Computed values

Compound  Symmetry  Theory  Result
W3Nb4  R-3m  PET-OMat-S (machine-learned potential)  volume 17.9 Å³ per atom
Rb2SnBr4Cl2  I4/mmm  GW (G₀W₀@PBE)  calculated band gap 3.51 eV
Cd3SeTe2  P-3m1  DFT-PBEsol  density of states within about 0.2 eV of the Fermi level 0.339 states/eV per atom; shear modulus (Hill average) 24.74 GPa; Young's modulus (Hill average) 65.39 GPa; elastic constant C11 91.00 GPa; elastic constant C12 44.19 GPa; elastic constant C13 47.64 GPa
cesium hexafluoroarsenate  R-3  hybrid DFT (HSE06)  calculated band gap 7.86 eV